compound; symmetry; theory; remark; result
Rb3Ho2ErTe6; C2/m; HSE06; 4f levels left out; computed smallest valence-to-conduction band separation at the same k-point 2.66 eV
K3TmSb2O6; P-3m1; HSE06; 4f levels left out; "computed smallest valence-to-conduction band separation at the same k-point 4.27 eV; computed band gap in the presence of spin-orbit coupling 3.76 eV; computed direct band gap with SOC 4.19 eV"
C₈H₁₈N₄O₆; P2₁/c; HSE06; -; "computed smallest valence-to-conduction band separation at the same k-point 4.57 eV; computed band gap in the presence of spin-orbit coupling 4.57 eV"
Ca₃RuO₆; P2₁/c; HSE06; -; computed smallest valence-to-conduction band separation at the same k-point 1.09 eV
LiCe₂ScS₅; Cmc2₁; HSE06; -; computed smallest valence-to-conduction band separation at the same k-point 1.61 eV
RbLiCu2Cl4; I222; r²SCAN+rVV10; -; computed smallest valence-to-conduction band separation at the same k-point 3.22 eV
Zn₃GeTe₂F₆; C2; r2SCAN; -; "computed smallest valence-to-conduction band separation at the same k-point 2.43 eV; computed band gap in the presence of spin-orbit coupling 2.28 eV"
C30H26CuN4O4; P-1; HSE06; -; computed smallest valence-to-conduction band separation at the same k-point 3.75 eV
K₂Be(SO₄)₂·2H₂O; P2₁/c; HSE06; -; "computed smallest valence-to-conduction band separation at the same k-point 7.23 eV; computed band gap in the presence of spin-orbit coupling 7.23 eV"
MgMnSnS4; Imma; HSE06; -; computed smallest valence-to-conduction band separation at the same k-point 0.59 eV
BaAu₂SnSe₄; I222; HSE06; -; "computed smallest valence-to-conduction band separation at the same k-point 1.23 eV; computed band gap in the presence of spin-orbit coupling 1.20 eV; computed direct band gap with SOC 1.20 eV"
Ge₄SiS₆; Cc; HSE06; -; "computed smallest valence-to-conduction band separation at the same k-point 2.32 eV; computed band gap in the presence of spin-orbit coupling 2.16 eV"